First-principles data

## SnCuO2, 2D sheet, +4.5% in-plane uniaxial strain perpendicular to the shortest lattice vector
DFT-PBE results
remark: doubtful
density of states within about 0.2 eV of the Fermi level: 0.345 states/eV per atom

## ordered Na0.5Li0.5Te0.25Se0.75 (space group P3m1), under an applied pressure of 0.5 GPa
GLLB-SC results
theoretical smallest direct gap: 0.713 eV